DFT results

Calculations on a Ga atom (bonded to 5 O at 1.85 to 1.98 Å) in amorphous In-Ga-Zn oxide (In:Ga:Zn = 3:2:1) (defect-free, quenched sample 1) with LAK on r2SCAN geometries (remark: such values missed their lab check; a learned potential made the glass) yield a ⁷¹Ga C_Q of -10.3 MHz.
With r2SCAN+rVV10, we obtain for the reaction [S]* + Mo(PhEt)2 → [S]Mo(PhEt)* + PhEt (Mo(PhEt)2 = bis(ethylbenzene)molybdenum) at a full inhibitor layer of butanethiol (bound by BuSH → C4H9* + S* + ½ H2; 2.7 per nm²) on clean W(110) (1.48 nm² of surface per supercell) (remark: not checked against measurements; a structure isn't fully relaxed) an E(separated products) − E(separated reactants) of 1.31 eV.
With r2SCAN meta-GGA, we obtain for wurtzite-structure AlN with 8.33% of its cation sites occupied by Yb (zero stress, single Al44Yb4N48 SQS, monodomain state) (remark: not checked against measurements) an e33 of 1.67 C m⁻², an e31 of -0.63 C m⁻², an e15 of -0.30 C m⁻² and a piezoelectric modulus e31,f of a laterally clamped film of -1.21 C m⁻².
With PBE0-D3(BJ)/SMD//B3LYP-D4, we obtain for Si-N bond breaking by acid hydrolysis (H3O⁺ in water, Si3N4 cluster model Si(OH)3-NHSi(OH)3) (associative attack at 1 molar etchant, with 3 more water molecules included explicitly) (remark: this method missed its lab check) a Gibbs energy change ΔG for forming the prereaction complex from the separated reactants at 25 °C of 14.3 kJ/mol, a G(TS1) − G(separated reactants) for Si–O formation at 25 °C of 41.7 kJ/mol, a G_rel of the intermediate (adduct, 25 °C, separated reactants as reference) of 26.6 kJ/mol, a Gibbs free energy of TS2 (Si–N bond cleavage with H transfer) relative to the separated reactants at 25 °C of 32.5 kJ/mol and a G(product complex) − G(separated reactants) at 25 °C of -41.6 kJ/mol.
With DD-PBE0 on HSE06 geometries, we obtain for a Cu_Al center in α-Al2O3 (charge 0, spin 1, about C3 symmetry, nucleus: Cu with 6 O at 1.93 to 2.00 Å, part of the defect and with the most spin) a net unpaired spin inside the atomic Voronoi polyhedron of 1.127 electrons.
Calculations on substitutional Sb on one Si site 3.0 Å below the Si-terminated NiSi2(111) surface with r2SCAN+rVV10 on rescaled rev-vdW-DF2 geometries (remark: the same calculation in rev-vdW-DF2 missed its lab check on pure metals) yield a substitution energy of Sb for Si (Sb referenced to gas-phase SbH3 minus 3/2 H2, Si to solid Si) of 0.68 eV and a seg. energy (ref. like site at depth 4.6 Å, negative favors this site) of -0.05 eV.
With a collision-limit estimate on PBE0-D3(BJ), we obtain for the gas-phase reaction TaF4(OEt) → TaF3(OEt) + F (remark: not checked against measurements) a log10 k_∞ (s⁻¹), upper bound, 200 °C of -45.7, a log10 k_∞ (s⁻¹), upper bound, 300 °C of -34.7 and a log10 k_∞ (s⁻¹), upper bound, 400 °C of -27.0.
With PBE0-D3(BJ)//ωB97X-D3(BJ), we obtain for gaseous RhH2F (name: fluorodihydridorhodium) (remark: not checked against measurements; a species has a lower, rearranged form; a ground state's spin is unsure) a first adiabatic ionization energy (cation relaxes to a rearranged structure) of 9.26 eV.